{"compound": "MgMn2Ti3O8", "space_group": "R-3m, no. 166", "method": "r2SCAN", "volume [Å³ per atom]": 11.1}
{"compound": "SrPbMn2O6", "space_group": "Imma", "method": "r²SCAN+U", "volume [Å³ per atom]": 12.4}
{"compound": "Cs2AgInI6", "space_group": "Fm-3m, no. 225", "method": "r2SCAN", "volume [Å³ per atom]": 42.2}
{"compound": "NaLi4Tc3O13", "space_group": "P63", "system": "no spin", "method": "r2SCAN", "volume [Å³ per atom]": 14.8}